DFT results

crystal; space group; theory; ΔE to next VB (same spin) [eV]
copper zinc iridium oxide (CuZn2IrO6); P2_1/c; DFT (r2SCAN); 0.12
LaMgMnSnO6; Pc; r2SCAN+U; 0.79